## Sr2Ru4Si2AsP in Amm2, No. 38
HSE results
computed band gap: 0.00 eV

## In2BC2 in I4/mmm
optB86b-vdW results
computed band gap: 0.00 eV

## Cs2TeO4 (cesium tellurate) in I4/mmm, No. 139, in the unit cell of Rb2TeO4
r²SCAN results
remark: doubtful: two programs disagree under PBEsol
computed band gap: 1.84 eV

## Rb2InBiI6 in R3, No. 146, 1 GPa
HSE results
computed band gap: 1.31 eV